{"formula": "monoclinic Ga₂O₃", "case": "Au_Ga, Ga sublattice position coordinated by 6 O atoms, mean separation 2.00 Å, total spin magnetization 1 μB (charge state +1), 0 μB (charge state 0)", "xc": "r2SCAN", "remark": "this method missed its lab check", "transition level above valence band (+1/0) [eV]": 1.38, "transition level below conduction band (+1/0) [eV]": 1.64}